First-principles data

(-111)-oriented β-ZrF4 surface, reaction Zr(Me2amd)2* + 2 F* → Zr vacancy + ZrF2(Me2amd)2(g) (Me2amd = N,N'-dimethylacetamidinate) at a top Zr atom (originally bonded to 6 F), surface unit cell of 1.80 nm² / ωB97M-V//r2SCAN+rVV10 (remark: not checked against measurements) / desorption energy of the etch product: 2.65 eV
amorphous HfO2 with 6.7 OH per nm², one impact of a neutral 25 eV Ar atom, incident along the normal, on a line that passes 1.81 Å from H 0.8 Å below the top and 1.95 Å from O 1.2 Å below the top, slab at 0 K, at the moment of the greatest force on the projectile / r2SCAN+rVV10 on r2SCAN geometries (remark: not checked against measurements; one trajectory, not a mean; a learned potential made the glass) / potential energy (relative to the slab at rest and the projectile far away): 13.06 eV
loss of one Cl atom from adsorbed RhCl(CO)2 to the Rh(211) surface, leaving Rh(CO)2* and Cl*, at a CO precoverage of 7.5 per nm², 1.07 nm² surface supercell / RPBE//rev-vdW-DF2 (remark: any barrier to entering the layer is left out) / energy of the transition state relative to the gas-phase reactant: 0.02 eV
anatase (titanium(IV) oxide), yttrium on the titanium site neighboring hydrogen in an interstitial position (Y_Ti–H_i), Q = +1, S = 1/2, point group ~Cs / r2SCAN on HSE06 geometries (remark: a lower, rearranged state exists) / net spin on all the H atoms: 0.00 electrons / net spin on all the O atoms: 1.05 electrons / net spin on all the Ti atoms: -0.05 electrons / net spin on all the Y atoms: 0.00 electrons